Simulation summary

formula & space group & case & functional & remark & result \\
\hline
Z phase (CrNNb) & - & (001) in-plane biaxial strain of -0.5% & rev-vdW-DF2 & - & near-Fermi-level density of states (DOS, window half-width ≈ 0.2 eV) 0.388 states/eV per atom; strain energy 1.228 meV per atom; ⟨σ$_∥$⟩ (tension positive) -3.590 GPa \\
Ni2PBr & P-6m2 & - & MACE-MPA-0 (machine-learned potential) & doubtful: it includes the strain energy of another functional's geometry & enthalpy of formation 0.0 eV/atom \\